compound & symmetry & method & E_form [eV atom⁻¹] & measured \\
\hline
Ag₃BiSe₄ & #12 & DFT-r2SCAN & -0.18 & - \\
Sm₃TaO₇ & #63 & DFT-HSE06 & -3.48 & - \\
Sc₅O₆ & #12 & r2SCAN+rVV10 & -3.49 & - \\
K₂Zn₃SiP₄ & #72 & DFT-HSE06 & -0.46 & - \\
YCu₄Zn₂ & #139 & r2SCAN+rVV10 & -0.23 & - \\
SmBiS₃ & #11 & r2SCAN+rVV10 & -1.43 & - \\
CsAuSnS₃ & #12 & r2SCAN+rVV10 & -0.74 & - \\
ZrPd₆Tl & #123 & DFT-r2SCAN & -0.59 & - \\
Th(SeO₃)(SeO₄) & #14 & DFT-r2SCAN & -1.81 & - \\
MgPd₅Se & #123 & DFT-r2SCAN & -0.44 & - \\
CeMoN₂ & #62 & DFT-r2SCAN & -1.25 & - \\
tetradymite Bi₂Te₂S & - & vdW-DF-cx & -0.30 & - \\
cubic ScN & - & r2SCAN+rVV10 & -2.26 & formation enthalpy -1.63 eV/atom (298 K) \\
Cd₂ZnTe₂Se & #44 & r2SCAN+rVV10 & -0.58 & - \\
Mg₃Ag₄In & #166 & r2SCAN+rVV10 & -0.18 & - \\
ZrPt₂Cu & #59 & DFT-r2SCAN & -0.90 & - \\